Calculated properties

With rev-vdW-DF2, we obtain for Pt3 Se4 Te2 (R3) a density of states within about 0.4 eV of the Fermi energy of 0.364 states/eV per atom.
Calculations on Al2 Hf3 (P4₂/mnm) with mBEEF yield a density of states within about 0.4 eV of the Fermi energy of 0.893 states/eV per atom.
Calculations on Ag3 Au2 Mg4 (P3̄m1) with vdW-DF-cx yield a density of states within about 0.4 eV of the Fermi energy of 0.266 states/eV per atom.
With vdW-DF-cx, we obtain for a neutral Rh vacancy in RuRh3 (Pm-3m) (32-atom cell) a density of states within about 0.4 eV of the Fermi energy of 1.293 states/eV per atom.